r²SCAN+rVV10 run on regular zirconium–oxygen bond near the interface of monoclinic ZrO2(001) on amorphous SiO2, 0.3 Å into the monoclinic ZrO2 from interface 1, total charge 0, reaction: Zr-O + H2 → Zr-H + H-O (remark: one path at one site in one model; not checked against measurements) finished: energy of the reaction-path starting point relative to the neutral site and H2 at infinite separation = -0.11 eV, ΔETS vs. neutral site + H2(g) = 1.56 eV, final-state energy relative to the isolated neutral site and gas-phase H2 = 1.04 eV
DFT-r2SCAN run on O vacancy near the interface of SiO2 on relaxed Si0.5Ge0.5(001), 0.1 Å into the Si0.5Ge0.5 from interface 1, total charge 0, reaction: Si-Si + H2 → Si-H + H-Si (remark: one path at one site in one model; the reactants have a lower arrangement; not checked against measurements) finished: energy of the reaction-path starting point relative to the neutral site and H2 at infinite separation = 0.75 eV
r²SCAN+rVV10 run on oxygen vacancy (V_O) in the vicinity of the SiO2/GaN(1-100) interface, 0.7 Å into the amorphous SiO2 from interface 1, total charge 0, reaction: the O vacancy + H2 → 2 H on its cations (remark: one path at one site in one model; an end point may not be fully relaxed; not checked against measurements) finished: energy of the reaction-path starting point relative to the neutral site and H2 at infinite separation = 0.17 eV
DFT-r2SCAN run on a regular Al-O bond near the interface of Al2O3 on As-terminated In0.5Ga0.5As(001), 1.7 Å into the amorphous Al2O3 from interface 1, the upper As-terminated (001) face of In0.5Ga0.5As against Al2O3, total charge 0, reaction: Al-O + H2 → Al-H + H-O (remark: one path at one site in one model; may include a change elsewhere in the stack; not checked against measurements) finished: energy of the reaction-path starting point relative to the neutral site and H2 at infinite separation = 0.81 eV, ΔETS vs. neutral site + H2(g) = 1.78 eV, final-state energy relative to the isolated neutral site and gas-phase H2 = 0.23 eV